Simulation summary

m-HfO2(-111) with surface hydroxyls present as bridging OH (2.3 nm⁻²) and terminal OH (2.3 nm⁻²), reaction MoO2Cl2 → MoO2Cl* + Cl* at a full inhibitor layer of (dimethylamino)trimethylsilane (bound by SiMe3(NMe2) + H* → SiC3H9* + C2H7N; 3.1 per nm²), simulation cell cross-section 1.31 nm²; HSE06-D3(BJ)//r²SCAN+rVV10 (remark: not checked against measurements; the top may be a constrained point on the way into the layer; the top of the way in, as none of the reaction's own was located); transition-state energy referenced to the reactants at infinite separation: 0.20 eV
clean Ru(0001) surface, reaction Ru(tmm)(CO)3 → C7H5O3Ru* + H* (by C-H scission; Ru(tmm)(CO)3 = tricarbonyl(trimethylenemethane)ruthenium) at a full inhibitor layer of (dimethylamino)dimethyl(octyl)silane (bound by SiMe2(nOct)(NMe2) → SiC12H28N* + ½ H2; 1.9 per nm²), simulation cell cross-section 1.57 nm²; rev-vdW-DF2//r²SCAN+rVV10 (remark: not checked against measurements; an unconfirmed saddle); transition-state energy referenced to the reactants at infinite separation: 0.15 eV; reaction barrier from the adsorbed state: 0.98 eV; shift of the transition-state energy by the inhibitor, inhibited less uninhibited surface, each at its best site: 3.19 eV
clean W(110) surface, reaction MoO2(acac)2 → MoO(acac)2* + O* (MoO2(acac)2 = bis(acetylacetonato)dioxomolybdenum) at a full inhibitor layer of butanethiol (bound by BuSH → C4H9S* + ½ H2; 6.1 per nm²), simulation cell cross-section 1.48 nm²; rev-vdW-DF2//r²SCAN+rVV10 (remark: not checked against measurements; from a constrained structure, not a true saddle); transition-state energy referenced to the reactants at infinite separation: 5.66 eV; reaction barrier from the adsorbed state: 6.27 eV; shift of the transition-state energy by the inhibitor, inhibited less uninhibited surface, each at its best site: 11.17 eV